1. tetragonal intermetallic Sc3CoNi2 (space group No. 123): PBEsol electronic DOS in a window of about ±0.2 eV centered on the Fermi energy 0.610 states/eV per atom, spin polarisation in the vicinity of the Fermi level 5.41 %, largest single-site spin moment (m_max) 0.424 μ_B
2. cubic barium titanium tantalum oxide Ba2TiTaO6 (space group No. 225): LDA electronic DOS in a window of about ±0.2 eV centered on the Fermi energy 0.203 states/eV per atom
3. monoclinic CuAgHgSnSe2Te2 (space group No. 5): r2SCAN electronic DOS in a window of about ±0.2 eV centered on the Fermi energy 0.080 states/eV per atom
4. V3Mo5 (space group P4/mmm), at 16 GPa: LDA (remark: doubtful: the average over energy may be far from the value at the Fermi level itself, and can even change the other way) electronic DOS in a window of about ±0.2 eV centered on the Fermi energy 0.532 states/eV per atom
5. orthorhombic intermetallic V5Al (space group No. 65), pressure: 20 GPa: WC electronic DOS in a window of about ±0.2 eV centered on the Fermi energy 0.960 states/eV per atom
6. orthorhombic Ti2Nb2C3N (space group No. 65): BEEF-vdW electronic DOS in a window of about ±0.2 eV centered on the Fermi energy 0.344 states/eV per atom
7. BaIr2Ni (space group R-3m): PBEsol electronic DOS in a window of about ±0.2 eV centered on the Fermi energy 0.808 states/eV per atom, average Fermi velocity 1.298 10⁵ m/s, isotropic shear modulus μ (Hill approximation) 43.81 GPa, Young's modulus (Voigt–Reuss–Hill average) 116.1 GPa, C11 314.4 GPa, C12 118.3 GPa
8. Mn2Fe2HfZrSi4 (space group C222), +1.8% shear strain between [010] and [001]: SOGGA electronic DOS in a window of about ±0.2 eV centered on the Fermi energy 0.724 states/eV per atom, spin polarisation in the vicinity of the Fermi level -31.94 %, largest single-site spin moment (m_max) 2.286 μ_B
9. orthorhombic intermetallic La2AlGa (space group No. 38), at the lattice parameters of La2AlSi: PBEsol electronic DOS in a window of about ±0.2 eV centered on the Fermi energy 0.956 states/eV per atom, average Fermi velocity 2.491 10⁵ m/s
10. trigonal hafnium zirconium niobium telluride HfZrNbTe6 (space group No. 156), +0.8% isotropic strain within the (0001) plane: r²SCAN+rVV10 electronic DOS in a window of about ±0.2 eV centered on the Fermi energy 0.428 states/eV per atom, energy relative to the unstrained structure 1.182 meV/atom, average in-plane stress (σ_xx + σ_yy)/2 (tensile > 0) 0.796 GPa
11. Ca2Pd2Li (space group Immm): r²SCAN+D3(BJ)-ATM electronic DOS in a window of about ±0.2 eV centered on the Fermi energy 0.356 states/eV per atom
12. trigonal intermetallic Mg6Rh2Pd (space group No. 164): PBEsol electronic DOS in a window of about ±0.2 eV centered on the Fermi energy 0.288 states/eV per atom, isotropic shear modulus μ (Hill approximation) 39.90 GPa, Young's modulus (Voigt–Reuss–Hill average) 102.9 GPa, C11 153.1 GPa, C12 64.10 GPa, C13 35.71 GPa
13. tetragonal scandium hafnium nitride ScHfN2 (space group No. 123): vdW-DF-cx electronic DOS in a window of about ±0.2 eV centered on the Fermi energy 0.216 states/eV per atom, average Fermi velocity 9.226 10⁵ m/s
14. orthorhombic nickel silicide NiSi (space group No. 59), shear strain of +1.5% between the [010] and [100] directions: SCAN electronic DOS in a window of about ±0.2 eV centered on the Fermi energy 0.256 states/eV per atom, average Fermi velocity 6.076 10⁵ m/s, energy relative to the unstrained structure 1.044 meV/atom, shear component of the stress tensor 2.003 GPa
15. Sc3AlO (space group Cmmm): r2SCAN electronic DOS in a window of about ±0.2 eV centered on the Fermi energy 0.499 states/eV per atom
16. Sr2HfAlO6 (space group Fm-3m): SCAN electronic DOS in a window of about ±0.2 eV centered on the Fermi energy 0.454 states/eV per atom
17. rhombohedral NiGeSb (space group No. 166): r2SCAN electronic DOS in a window of about ±0.2 eV centered on the Fermi energy 0.307 states/eV per atom, ħω_p (directional average) 5.060 eV, intraband plasma frequency ω_p (E ∥ ab) 5.546 eV, c-axis unscreened plasma energy 3.910 eV, direction-averaged ρλ 15.71 10⁻¹⁶ Ω m², basal-plane ρλ 13.11 10⁻¹⁶ Ω m²
18. cubic magnesium scandium oxide Mg2Sc6O (space group No. 225): HISS electronic DOS in a window of about ±0.2 eV centered on the Fermi energy 0.691 states/eV per atom, isotropic shear modulus μ (Hill approximation) 46.20 GPa, Young's modulus (Voigt–Reuss–Hill average) 112.5 GPa, C11 101.8 GPa, C12 48.48 GPa, C44 66.78 GPa
19. tetragonal intermetallic BaSr2Zn (space group No. 123): LDA electronic DOS in a window of about ±0.2 eV centered on the Fermi energy 1.174 states/eV per atom, average Fermi velocity 3.106 10⁵ m/s, ħω_p (directional average) 3.288 eV, intraband plasma frequency ω_p (E ∥ ab) 3.300 eV, c-axis unscreened plasma energy 3.265 eV, direction-averaged ρλ 20.89 10⁻¹⁶ Ω m²
20. AgTaPt2 (space group Pmm2): LDA electronic DOS in a window of about ±0.2 eV centered on the Fermi energy 0.590 states/eV per atom, average Fermi velocity 5.116 10⁵ m/s
21. hexagonal copper silicide Cu3Si (space group No. 194): r²SCAN-L electronic DOS in a window of about ±0.2 eV centered on the Fermi energy 0.275 states/eV per atom
22. ZnSc2Zr (space group P4/mmm): WC electronic DOS in a window of about ±0.2 eV centered on the Fermi energy 1.059 states/eV per atom, average Fermi velocity 2.254 10⁵ m/s
23. monoclinic intermetallic Ca4Pd4MgZn (space group No. 12): SOGGA electronic DOS in a window of about ±0.2 eV centered on the Fermi energy 0.401 states/eV per atom
24. Heusler MnCo2Si (space group Fm-3m), +1% biaxial strain in the (001) plane: PBEsol electronic DOS in a window of about ±0.2 eV centered on the Fermi energy 0.310 states/eV per atom, average Fermi velocity 5.030 10⁵ m/s, spin polarisation in the vicinity of the Fermi level 98.21 %, largest single-site spin moment (m_max) 2.924 μ_B, energy relative to the unstrained structure 2.015 meV/atom, average in-plane stress (σ_xx + σ_yy)/2 (tensile > 0) 3.107 GPa; vs measured: unstrained MnCo2Si (L21, Fm-3m): ordered moment 3.6 μB (for Mn)